Computed values

[r2SCAN+U+rVV10] Fe(NH3)2C2O4 in C2/c: electron effective mass along c = 2.4 m_e, b-axis electron effective mass = 7.1 m_e
[r2SCAN+rVV10] (C10H10N2I)(PF6) in C2/m: effective electron mass in the a direction = 1.3 m_e, b-axis electron effective mass = 11 m_e
[r2SCAN+U] Ba5Mn5O14 in Ama2: electron effective mass along c = 16 m_e, b-axis electron effective mass = 22 m_e, effective electron mass in the a direction = 42 m_e
[r2SCAN meta-GGA] A-type Pr2O3: me* in the ab plane = 0.76 m_e, electron effective mass along c = 0.97 m_e
[r2SCAN+rVV10] C4H4O4Br2 in C2/c: effective electron mass at 13° to the ab-plane normal = 1.9 m_e, effective mass mn* for electrons 13° away from the a axis = 3.1 m_e, b-axis electron effective mass = 11 m_e
[r2SCAN meta-GGA] VLiSeS in P6_3mc: me* in the ab plane = 1.7 m_e, electron effective mass along c = 23 m_e
[r2SCAN meta-GGA] KYbP2O7·2H2O in P2_1/c: b-axis electron effective mass = 35 m_e, effective electron mass at 9° to the ab-plane normal = 48 m_e
[r2SCAN+rVV10] C10H10N2O4 in P-1: electron effective mass at 19° from the b axis = 2.8 m_e, electron effective mass at 20° from the normal to the bc plane = 5.1 m_e, effective electron mass at 9° to the ab-plane normal = 10 m_e
[r2SCAN+rVV10] TcCd2Br8 in C2/m: effective electron mass in the a direction = 9.3 m_e, b-axis electron effective mass = 16 m_e
[r2SCAN+U] huntite-type TbCr3B4O12: me* in the ab plane = 3.8 m_e, electron effective mass along c = 5.1 m_e
[r2SCAN meta-GGA] Er3SmLi4Se8 in R-3m: me* in the ab plane = 0.44 m_e, electron effective mass along c = 0.60 m_e
[r2SCAN meta-GGA] Cu2RbCsF8 in I-4: me* in the ab plane = 1.3 m_e